Computed values

formula  space group  functional  result
AgCNb$_2$  P6$_3$/mmc, #194  DFT-PBEsol  volume per atom 14.8 Å^3/atom
SbVZr  I4/mmm, #139  r²SCAN+SOC  density of states within about 0.2 eV of the Fermi energy 0.567 states/eV per atom